Simulation summary

compound, symmetry, case, functional, result
ordered HfSe1.2Te0.8, #8, -, vdW-DF2, average DOS within approximately ±0.4 eV of the Fermi level 0.178 states/eV per atom
Zr2PdCu3In2, P-4m2, "Ag substituting for In, 1 in 8", HSE, average DOS within approximately ±0.4 eV of the Fermi level 0.250 states/eV per atom
Hf2NbPd9, #123, "titanium on the hafnium site (Ti_{Hf}), substituted fraction x = 1/4", r²SCAN, average DOS within approximately ±0.4 eV of the Fermi level 0.529 states/eV per atom; spin polarisation near the Fermi level 49.75 %; net spin magnetic moment per cell 2.627 Bohr magnetons; largest single-site spin moment (m_max) 0.854 Bohr magnetons
LaScPd6, #123, -, mBEEF, average DOS within approximately ±0.4 eV of the Fermi level 0.512 states/eV per atom